DFT results

Calculations on rhombohedral Sc₃MnRb₃S₈ (R3̄m) with r2SCAN+rVV10 yield a hole mass (in the ab plane) of 0.54 m_e and a hole mass (along c) of 12 m_e.
Calculations on monoclinic Np₃AcK₄O₁₂ (C2/m) with r2SCAN+U yield a volume of 16.6 Å³ per atom.